First-principles data

Task: estimate the SOGGA result for orthorhombic Al3CoCuNi (Pmma) (2:2 superlattice) (remark: doubtful: it includes the strain energy of another functional's geometry).
Answer: E_f -0.51 eV/atom

Q: What does HSE06 give for Ba4GeP (P4/mmm)?
A: The E_f is -0.74 eV/atom.